Formula & Symmetry & System & Theory & Quadrupole coupling constant C$_{Q}$(²⁷Al) [MHz] & N↑ − N↓ in the atom's Voronoi cell [electrons] \\
\hline
aluminium nitride & - & aluminum-site zirconium next to nitrogen-site sulfur, charge +1, spin 1/2, about Cs symmetry, nucleus: Al with 3 N at 1.85 to 1.86 Å and 1 S at 2.20 Å, 3.75 Å from the atom with the most spin, mean of 2 alike & r²SCAN on HSE06 geometries & 12.0 & 0.007 \\
theta-aluminium oxide & C2/m, No. 12 & interstitial hydrogen atom next to a vacant aluminum site, charge -1, spin 1/2, on the Al site with 4 O at a mean 1.77 Å, about Cs symmetry, nucleus: Al with 4 O at 1.75 to 1.80 Å, 4.32 Å from the atom with the most spin, mean of 2 alike & DD-PBE0 on HSE06 geometries & 5.60 & 0.000 \\